DFT results

Fe2As (P4/nmm) by DFT-r2SCAN => Δa/a0 in percent at a ΔV/V0 of 1% 0.39, percentage lattice strain Δc/c at 1% volume dilatation 0.22
NiLaSi (I41md, No. 109) by DFT-r2SCAN => Δa/a0 in percent at a ΔV/V0 of 1% 0.35, percentage lattice strain Δc/c at 1% volume dilatation 0.30
Ir2CaBa3O9 (P-3m1, No. 164) by DFT-r2SCAN => Δa/a0 in percent at a ΔV/V0 of 1% 0.32, percentage lattice strain Δc/c at 1% volume dilatation 0.36
rutile NiF2 (P42/mnm, No. 136) by r2SCAN+U => Δa/a0 in percent at a ΔV/V0 of 1% 0.39, percentage lattice strain Δc/c at 1% volume dilatation 0.22
Pd2Se3 (Cmcm, No. 63) by r2SCAN+rVV10 => Δa/a0 in percent at a ΔV/V0 of 1% 0.02, percent change in lattice parameter b per 1% change in volume 0.77, percentage lattice strain Δc/c at 1% volume dilatation 0.21
chalcopyrite SnZnSb2 by r2SCAN+rVV10 => Δa/a0 in percent at a ΔV/V0 of 1% 0.34, percentage lattice strain Δc/c at 1% volume dilatation 0.32
SnFeCu2S4 (I-42m, No. 121) by DFT-r2SCAN => Δa/a0 in percent at a ΔV/V0 of 1% 0.31, percentage lattice strain Δc/c at 1% volume dilatation 0.39
InSbTe2 (R3m, No. 160) by r2SCAN+rVV10 => Δa/a0 in percent at a ΔV/V0 of 1% 0.28, percentage lattice strain Δc/c at 1% volume dilatation 0.43
hexagonal Dy2O3 by DFT-r2SCAN => Δa/a0 in percent at a ΔV/V0 of 1% 0.22, percentage lattice strain Δc/c at 1% volume dilatation 0.56
Lu4Zr3O12 (P-1) by DFT-r2SCAN => Δa/a0 in percent at a ΔV/V0 of 1% 0.24, percent change in lattice parameter b per 1% change in volume 0.26, percentage lattice strain Δc/c at 1% volume dilatation 0.50
TiO2-II (Pbcn) by DFT-r2SCAN => Δa/a0 in percent at a ΔV/V0 of 1% 0.30, percent change in lattice parameter b per 1% change in volume 0.43, percentage lattice strain Δc/c at 1% volume dilatation 0.28
Be2PN3 (Cmc21) by DFT-r2SCAN => Δa/a0 in percent at a ΔV/V0 of 1% 0.35, percent change in lattice parameter b per 1% change in volume 0.34, percentage lattice strain Δc/c at 1% volume dilatation 0.31
Ag2Sr (Imma, No. 74) by DFT-r2SCAN => Δa/a0 in percent at a ΔV/V0 of 1% 0.25, percent change in lattice parameter b per 1% change in volume 0.50, percentage lattice strain Δc/c at 1% volume dilatation 0.25
Al7Mg5O16 (P2/m, No. 10) by DFT-r2SCAN (remark: In frozen waves, with the same functional and other k-points, the mode nearest to the one at 146 cm⁻¹ lies at 166, so that frequency is doubtful) => Δa/a0 in percent at a ΔV/V0 of 1% 0.35, percent change in lattice parameter b per 1% change in volume 0.34, percentage lattice strain Δc/c at 1% volume dilatation 0.31
β-WB (Cmcm) by DFT-r2SCAN => Δa/a0 in percent at a ΔV/V0 of 1% 0.35, percent change in lattice parameter b per 1% change in volume 0.31, percentage lattice strain Δc/c at 1% volume dilatation 0.34
Rb2OHBr (P21/m, No. 11) by r2SCAN+rVV10 => Δa/a0 in percent at a ΔV/V0 of 1% 0.44, percent change in lattice parameter b per 1% change in volume 0.27, percentage lattice strain Δc/c at 1% volume dilatation 0.26
Ca2AlTaO6 (P21/c) by DFT-r2SCAN => Δa/a0 in percent at a ΔV/V0 of 1% 0.32, percent change in lattice parameter b per 1% change in volume 0.34, percentage lattice strain Δc/c at 1% volume dilatation 0.34
SnCu2AgF8 (C2/m, No. 12) by DFT-r2SCAN => Δa/a0 in percent at a ΔV/V0 of 1% 0.52, percent change in lattice parameter b per 1% change in volume 0.26, percentage lattice strain Δc/c at 1% volume dilatation 0.23
Mn5Fe (Cmmm) by DFT-r2SCAN => Δa/a0 in percent at a ΔV/V0 of 1% 0.44, percent change in lattice parameter b per 1% change in volume 0.28, percentage lattice strain Δc/c at 1% volume dilatation 0.28
ScY5N6 (C2/m, No. 12) by DFT-r2SCAN => Δa/a0 in percent at a ΔV/V0 of 1% 0.33, percent change in lattice parameter b per 1% change in volume 0.34, percentage lattice strain Δc/c at 1% volume dilatation 0.33
SrSiO3 (P-1) by DFT-r2SCAN => Δa/a0 in percent at a ΔV/V0 of 1% 0.39, percent change in lattice parameter b per 1% change in volume 0.35, percentage lattice strain Δc/c at 1% volume dilatation 0.36
Cr5Ba5O14 (C2/m, No. 12) by r2SCAN+U => Δa/a0 in percent at a ΔV/V0 of 1% 0.36, percent change in lattice parameter b per 1% change in volume 0.36, percentage lattice strain Δc/c at 1% volume dilatation 0.28
Ga2La4O9 cuspidine by DFT-r2SCAN => Δa/a0 in percent at a ΔV/V0 of 1% 0.30, percent change in lattice parameter b per 1% change in volume 0.25, percentage lattice strain Δc/c at 1% volume dilatation 0.45
AgBiP2Se6 (R-3) by r2SCAN+rVV10 => Δa/a0 in percent at a ΔV/V0 of 1% 0.15, percentage lattice strain Δc/c at 1% volume dilatation 0.71
IrB2 (Pmmn) by DFT-r2SCAN (remark: In frozen waves, with the same functional and other k-points, the mode nearest to the one at 77 cm⁻¹ lies at 62, so that frequency is doubtful) => Δa/a0 in percent at a ΔV/V0 of 1% 0.48, percent change in lattice parameter b per 1% change in volume 0.28, percentage lattice strain Δc/c at 1% volume dilatation 0.24
RhTe (P63/mmc) by DFT-r2SCAN => Δa/a0 in percent at a ΔV/V0 of 1% 0.34, percentage lattice strain Δc/c at 1% volume dilatation 0.31
ordered Mg0.125Zn0.875O (Cm, No. 8) by DFT-r2SCAN => Δa/a0 in percent at a ΔV/V0 of 1% 0.35, percent change in lattice parameter b per 1% change in volume 0.33, percentage lattice strain Δc/c at 1% volume dilatation 0.33
ordered In0.75Al0.25N (Cm, No. 8) by DFT-r2SCAN => Δa/a0 in percent at a ΔV/V0 of 1% 0.32, percent change in lattice parameter b per 1% change in volume 0.36, percentage lattice strain Δc/c at 1% volume dilatation 0.33
Nb2BN (Cmcm, No. 63) by DFT-r2SCAN => Δa/a0 in percent at a ΔV/V0 of 1% 0.34, percent change in lattice parameter b per 1% change in volume 0.34, percentage lattice strain Δc/c at 1% volume dilatation 0.31
HfCaN2 (R-3m, No. 166) by DFT-r2SCAN => Δa/a0 in percent at a ΔV/V0 of 1% 0.32, percentage lattice strain Δc/c at 1% volume dilatation 0.36
IrF4 (Fdd2, No. 43) by DFT-r2SCAN => Δa/a0 in percent at a ΔV/V0 of 1% 0.13, percent change in lattice parameter b per 1% change in volume -0.02, percentage lattice strain Δc/c at 1% volume dilatation 0.89
ScSrSi4N7 (P63mc, No. 186) by DFT-r2SCAN => Δa/a0 in percent at a ΔV/V0 of 1% 0.34, percentage lattice strain Δc/c at 1% volume dilatation 0.32